Simulation summary

We ran DFT-r2SCAN on SrPtSe2 in Immm and found that its E_f is -1.17 eV atom⁻¹. When the gadolinium tantalum oxide Gd2TaO5 in P6_3/mmc, hexagonal is calculated with DFT-r2SCAN, the E_f is -3.22 eV atom⁻¹. When Zn3NiS5 in Pmn21 is calculated with r²SCAN+rVV10, the E_f is -0.76 eV atom⁻¹. We ran DFT-r2SCAN on Na6Cd2O2(O2)3 in R3m, rhombohedral and found that its E_f is -1.17 eV atom⁻¹. When Lu2HgSiO6 in P2_1/c, monoclinic is calculated with r²SCAN+rVV10, the E_f is -3.01 eV atom⁻¹. We ran DFT-r2SCAN on the zinc beryllium oxide Zn2BeO3 in P4_2/mnm, tetragonal and found that its E_f is -2.02 eV atom⁻¹. We ran HSEsol on Cu15O12(AsO4)2 in P-1, triclinic and found that its E_f is -0.83 eV atom⁻¹. When ZrSb2 in Pnma is calculated with r²SCAN+rVV10, the E_f is -0.66 eV atom⁻¹. When the lanthanum yttrium nickel sulfide LaYNiS5 in P2_1/c, monoclinic is calculated with r²SCAN+rVV10, the E_f is -1.60 eV atom⁻¹. When Y2MoO5(O2) in P2_1/c, monoclinic (spin-paired calculation) is calculated with r²SCAN+rVV10, the E_f is -2.78 eV atom⁻¹. We ran r²SCAN+rVV10 on Cu2Hg2SiSe5 in P2_1, monoclinic and found that its E_f is -0.30 eV atom⁻¹. We ran DFT-r2SCAN on LaCu2Au4 intermetallic in Pna2_1, orthorhombic (spin-paired calculation) and found that its E_f is -0.45 eV atom⁻¹. We ran DFT-r2SCAN on FeB2 in P21/m and found that its E_f is -0.09 eV atom⁻¹. We ran r²SCAN+rVV10 on NiMnTe3 in P-3 and found that its E_f is -0.35 eV atom⁻¹. When the sodium barium tin telluride Na2BaSnTe4 in I-42m, tetragonal is calculated with r²SCAN+rVV10, the E_f is -1.04 eV atom⁻¹. We ran r²SCAN+rVV10 on SbAs in R-3m and found that its E_f is 0.00 eV atom⁻¹. When Cu2BeGeSe4 in Pmn21 is calculated with r²SCAN+rVV10, the E_f is -0.43 eV atom⁻¹. We ran DFT-r2SCAN on SrMgPF in P6_3mc, hexagonal and found that its E_f is -2.26 eV atom⁻¹. When YIn4N5 in Pnma is calculated with DFT-r2SCAN, the E_f is -0.31 eV atom⁻¹. We ran r²SCAN+rVV10 on the scandium niobium selenide ScNbSe4 in P-1, triclinic (spin-paired calculation) and found that its E_f is -1.23 eV atom⁻¹. When RhO(CO2)2 in P63/mmc is calculated with r²SCAN+rVV10, the E_f is -0.87 eV atom⁻¹. When In4C4PH12F13 in R3m, rhombohedral is calculated with DFT-r2SCAN, the E_f is -1.45 eV atom⁻¹. When the sodium magnesium scandium telluride Na2MgSc2Te5 in C2/m, monoclinic is calculated with r²SCAN+rVV10, the E_f is -1.32 eV atom⁻¹. When Co3ZnGa3 intermetallic in Pnma, orthorhombic is calculated with DFT-r2SCAN, the E_f is -0.16 eV atom⁻¹. We ran r²SCAN+rVV10 on ZnAl2SnO6 in P1 and found that its E_f is -2.58 eV atom⁻¹. We ran DFT-r2SCAN on the strontium scandium oxide Sr2Sc2O5 in Pnna, orthorhombic and found that its E_f is -3.38 eV atom⁻¹. When BaMnFe4O8 in P-31m is calculated with r²SCAN+U, the E_f is -1.97 eV atom⁻¹. We ran DFT-r2SCAN on Ag2CdSiSeS3 in Cm and found that its E_f is -0.53 eV atom⁻¹. We ran DFT-r2SCAN on the manganese gold silicide Mn2Au3Si in P2_1/m, monoclinic and found that its E_f is -0.21 eV atom⁻¹. We ran DFT-r2SCAN on the vanadium nickel carbide VNiC in Pma2, orthorhombic and found that its E_f is -0.35 eV atom⁻¹. We ran r²SCAN+rVV10 on InIrTe in P3m1 and found that its E_f is 0.00 eV atom⁻¹. When CsMn2SbBr2 in Cmm2, orthorhombic is calculated with DFT-r2SCAN, the E_f is -1.02 eV atom⁻¹.